Al1 Ge3 Ru4 (P4/mmm)
functional: r2SCAN meta-GGA
Ge 4p orbital occupancy per atom: 2.5
occupied Ge 4p band center relative to the Fermi level: -4.75 eV

Ni1 Zn7 (Fm-3m)
functional: r2SCAN meta-GGA
Ni 3d orbital occupancy per atom: 9.1
occupied Ni 3d band center relative to the Fermi level: -1.88 eV
Zn 3d orbital occupancy per atom: 10
occupied Zn 3d band center relative to the Fermi level: -8.07 eV

C36 MgNi2 (P63/mmc)
functional: r2SCAN meta-GGA
Ni 3d orbital occupancy per atom: 9.0
occupied Ni 3d band center relative to the Fermi level: -1.93 eV

Al2 Ba1 Pd5 (Immm)
functional: r2SCAN meta-GGA
Ba 5p orbital occupancy per atom: 5.9
occupied Ba 5p band center relative to the Fermi level: -13.53 eV
Pd 4d orbital occupancy per atom: 9.4
occupied Pd 4d band center relative to the Fermi level: -3.20 eV
Al 3p orbital occupancy per atom: 2.0
occupied Al 3p band center relative to the Fermi level: -3.57 eV

KCrO2 (R-3m)
functional: r²SCAN+U
K 3p orbital occupancy per atom: 5.9
VBM-referenced center of mass of the occupied K 3p partial DOS: -13.81 eV
Cr 3d orbital occupancy per atom: 4.1
VBM-referenced center of mass of the occupied Cr 3d partial DOS: -2.16 eV
O 2p orbital occupancy per atom: 5.1
VBM-referenced center of mass of the occupied O 2p partial DOS: -3.19 eV

La2WMoC3 (Cm)
functional: r2SCAN meta-GGA
La 5d orbital occupancy per atom: 2.1
La 4f orbital occupancy per atom: 0.2
occupied La 4f band center relative to the Fermi level: -1.87 eV
W 5d orbital occupancy per atom: 4.7
Mo 4d orbital occupancy per atom: 5.0
occupied Mo 4d band center relative to the Fermi level: -2.85 eV

Al1 Ga1 Rh2 (P4/mmm)
functional: r2SCAN meta-GGA
Al 3p orbital occupancy per atom: 2.0
occupied Al 3p band center relative to the Fermi level: -5.00 eV

Ni1 Sb4 Sn1 Ti10 (I422)
functional: r2SCAN meta-GGA
Sn 5p orbital occupancy per atom: 3.3
occupied Sn 5p band center relative to the Fermi level: -3.21 eV
Sb 5s orbital occupancy per atom: 1.5
occupied Sb 5s band center relative to the Fermi level: -10.44 eV
Sb 5p orbital occupancy per atom: 3.8
occupied Sb 5p band center relative to the Fermi level: -3.82 eV

Ca6 N1 O1 Si2 (Fm-3m)
functional: r2SCAN meta-GGA
Si 3p orbital occupancy per atom: 4.2
occupied Si 3p band center relative to the Fermi level: -0.76 eV
O 2p orbital occupancy per atom: 5.4
occupied O 2p band center relative to the Fermi level: -3.94 eV
N 2p orbital occupancy per atom: 4.9
occupied N 2p band center relative to the Fermi level: -1.57 eV

La2AuZn5 (Cmcm)
functional: r2SCAN meta-GGA
La 5d orbital occupancy per atom: 2.7
occupied La 5d band center relative to the Fermi level: -2.15 eV
La 4f orbital occupancy per atom: 0.2
occupied La 4f band center relative to the Fermi level: -1.55 eV
Au 5d orbital occupancy per atom: 9.6
occupied Au 5d band center relative to the Fermi level: -4.89 eV

Li4 O6 Sb1 Tl1 (C2)
functional: r2SCAN meta-GGA
Sb 5p orbital occupancy per atom: 1.1
VBM-referenced center of mass of the occupied Sb 5p partial DOS: -4.03 eV
O 2p orbital occupancy per atom: 5.1
VBM-referenced center of mass of the occupied O 2p partial DOS: -1.92 eV

Ga9 Ir3 Zr2 (Cmcm)
functional: r2SCAN meta-GGA
Zr 4d orbital occupancy per atom: 3.1
occupied Zr 4d band center relative to the Fermi level: -2.92 eV
Ir 5d orbital occupancy per atom: 8.1
occupied Ir 5d band center relative to the Fermi level: -3.80 eV
Ga 4s orbital occupancy per atom: 1.0
occupied Ga 4s band center relative to the Fermi level: -7.73 eV